{"formula": "low-density a-InGaZnO4 (ρ = 4.75 g/cm³)", "case": "Zn atom (bonded to 4 O at 1.89 to 2.10 Å), defect-free quenched configuration #5", "xc": "LAK on r²SCAN geometries", "remark": "such values missed their lab check; a learned potential made the glass", "C_Q(⁶⁷Zn) [MHz]": -26.3}